Simulation summary

DFT-r2SCAN predicts that the (001) TaNiGe surface (No. 62) (t_film = 7.1 Å) has a mean distance to the nearest neighbour of 2.448 Å, a distance between the film's outermost nuclei of 5.966 Å and a shortest distance between two atoms of 2.345 Å. DFT-r2SCAN gives the (100) BiVO4 surface (No. 5) (t_film = 6.3 Å) a mean distance to the nearest neighbour of 1.763 Å, a distance between the film's outermost nuclei of 5.756 Å and a shortest distance between two atoms of 1.603 Å. DFT-r2SCAN gives the (110) Zr2TiCu surface (No. 123) (t_film = 4.3 Å) a mean distance to the nearest neighbour of 2.637 Å, a distance between the film's outermost nuclei of 2.221 Å and a shortest distance between two atoms of 2.612 Å. DFT-PBEsol gives the (001) ScAu2Si surface (No. 63) (t_film = 10.4 Å) a mean distance to the nearest neighbour of 2.534 Å, a distance between the film's outermost nuclei of 9.249 Å and a shortest distance between two atoms of 2.360 Å. DFT-PBEsol gives a (001) surface slab of Pd4Au3 (around 10 Å thick, {110} surface in the parent cubic setting, substitutional Ag on the outermost Pd sites) a mean distance to the nearest neighbour of 2.786 Å, a height between the outermost atoms of 8.495 Å and a distance from a replaced site to the nearest atom of the rest of the film of 2.777 Å. DFT-r2SCAN predicts that the (110) surface of ZrAgAl (I4mm) (10.7 Å film) has a mean distance to the nearest neighbour of 2.762 Å, a distance between the film's outermost nuclei of 8.662 Å and a shortest distance between two atoms of 2.666 Å. DFT-HSE06 predicts that the (010) RhNbO4 surface (No. 13) (t_film = 5.7 Å) has a mean distance to the nearest neighbour of 1.872 Å, a distance between the film's outermost nuclei of 4.564 Å and a shortest distance between two atoms of 1.831 Å. DFT-r2SCAN predicts that the (0001) surface of Ni3AuBi8 (R-3) (7.5 Å film) has a mean distance to the nearest neighbour of 2.639 Å, a distance between the film's outermost nuclei of 6.138 Å and a shortest distance between two atoms of 2.576 Å. DFT-PBEsol gives the (001) surface of Ag2PO4 (Fddd) (11.8 Å film) a mean distance to the nearest neighbour of 1.714 Å, a distance between the film's outermost nuclei of 10.93 Å and a shortest distance between two atoms of 1.537 Å. DFT-r2SCAN predicts that the (110) AgCu7 surface (No. 123) (t_film = 5.5 Å) has a mean distance to the nearest neighbour of 2.483 Å, a distance between the film's outermost nuclei of 4.136 Å and a shortest distance between two atoms of 2.437 Å. DFT-r2SCAN gives the (110) CoNi2Sn4 surface (No. 12) (t_film = 7.6 Å) a mean distance to the nearest neighbour of 2.504 Å, a distance between the film's outermost nuclei of 6.784 Å and a shortest distance between two atoms of 2.464 Å. DFT-r2SCAN gives the (100) HfFe4Ge2 surface (No. 136) (t_film = 3.5 Å) a mean distance to the nearest neighbour of 2.342 Å, a distance between the film's outermost nuclei of 2.516 Å and a shortest distance between two atoms of 2.251 Å.